DFT results

Formula, Space group, Case, Theory, Remark, Result
ZrRhPdAg, No. 47, -, WC, -, density of states within about 0.4 eV of the Fermi energy 0.335 states/eV per atom
ZrMnCoPb, No. 216, -, r2SCAN, "not the ground state; doubtful: the cells may be in different spin or electronic states, so their differences needn't come from the stated change", mean atomic volume 17 Å^3/atom
LaYIr2Zn, No. 59, 2 + 2 superlattice, r2SCAN, -, density of states within about 0.4 eV of the Fermi energy 0.525 states/eV per atom
Cs2CaMgSb2, No. 115, -, TASK, doubtful, direction-averaged hole mass mh (harmonic mean) 1.015 m₀
Sc2NAs, R-3m, -, r2SCAN, -, density of states within about 0.4 eV of the Fermi energy 0.230 states/eV per atom
PdRu, No. 164, 2 + 2 superlattice, PBEsol, -, density of states within about 0.4 eV of the Fermi energy 1.124 states/eV per atom
Hf2Zr2C2SeS, No. 187, 1 + 1 superlattice, r2SCAN, -, calculated density 8.934 g/cm3; mean NN distance 2.412 Å; unit cell dimension a 3.429 Å; c 12.31 Å; average bond length from S to its 6 closest atoms 2.678 Å; average bond length from Se to its 6 closest atoms 2.781 Å
Ca2CuZn4Ge3, No. 115, -, r2SCAN, -, mean atomic volume 18 Å^3/atom
Po3AsP, P2/c, 2 + 2 superlattice, rev-vdW-DF2, -, ΔHf 0.2 eV per atom
Cu2Al3, No. 164, -, r2SCAN, -, calculated electronic band gap 0.0 eV
NbMo2Co3, No. 187, -, MACE-MPA-0 (machine-learned potential), -, shear modulus (VRH average) 39.19 GPa; E_Hill 110.6 GPa; C11 274.4 GPa; C12 218.1 GPa; C13 133.1 GPa; C33 359.3 GPa
anti-CdI2-type Ti2O, -, -, HSE06, -, calculated electronic band gap 0.0 eV